| Compound | System | Functional | Remark | ⁶⁷Zn isotropic hf coupling [MHz] | Zinc-67 principal hyperfine parameter A of smallest magnitude [MHz] | Principal value of A(⁶⁷Zn) with the second-largest magnitude [MHz] | Largest-magnitude principal component of the zinc-67 hyperfine interaction [MHz] |
|---|---|---|---|---|---|---|---|
| a-GaZnO (Ga:Zn = 1:5) | Zn atom (neighbours O at 1.90, 1.92 and 1.98 Å; H at 1.72 Å; nearest metal Ga at 2.85 Å; 1.72 Å from the defect) at interstitial H (charge 0; as H on metal; nearest metals Zn at 1.6 Å, Zn at 1.7 Å, Zn at 2.6 Å, Zn at 2.7 Å and Ga at 3.3 Å) | LAK on r2SCAN geometries | a learned potential made the glass; the structure isn't a minimum in HSE06; the isotropic part lacks core polarization; this form is never the stable one in HSE06 | -29.5 | -22.0 | -26.8 | -39.6 |
| In-Ga-Zn oxide (amorphous, 1:1:2 metal atomic ratio) | Zn atom (neighbours O at 1.90, 1.98, 1.98 and 2.05 Å; nearest metal Zn at 2.93 Å; 2.38 Å from the defect) at interstitial H (charge 0; as H on metal; nearest metals Zn at 1.8 Å, Zn at 2.4 Å, Zn at 2.4 Å, Zn at 2.7 Å and Zn at 3.1 Å) | HSE06 on r2SCAN geometries | a learned potential made the glass; the isotropic part lacks core polarization; this form is never the stable one in HSE06 | -14.1 | -11.8 | -14.2 | -16.4 |